Crystal  System  Theory  Remark  Intrinsic-atomic-orbital (IAO) charge of N (ground state) [e]
SiO₂/Si₃N₄ interface  N atom (bonded to 3 Si at 1.73 to 1.80 Å; 6.7 Å into the amorphous Si3N4 from the interface) in a stack  DFT-HSE06  one small model of the interface  -1.10